Computed values

InGaZnO4 in the amorphous phase, Ga atom (with a share of the trapped electrons; neighbours O at 1.89, 1.90 and 1.91 Å; nearest metal Zn at 2.46 Å; 2.65 Å from the defect) at interstitial H (charge -1; as a hydroxyl; nearest metals In at 2.6 Å, Zn at 2.6 Å, Ga at 2.7 Å, In at 2.7 Å and In at 2.7 Å) by r²SCAN (remark: not checked against measurements; a learned potential made the glass; metals trap two of the electrons, and in HSE06 such forms are almost never as stable as charge +1; without the cell's charged background, about 0.2 eV higher per unit of positive charge; with the core hole its sign may differ) → initial-state chemical shift of the Ga 1s binding energy from its mean in the defect-free film 0.10 eV, defect-induced initial-state shift in the Ga 1s binding energy of the same atom 0.21 eV